r2SCAN predicts that CGe2Si2Sn [Cm, no. 8] (remark: doubtful: the cell and its end members may not have kept one structure) has an E_mix (ref. Ge3Si2C and Sn3Si2C, both Cm) of 31.04 meV atom⁻¹.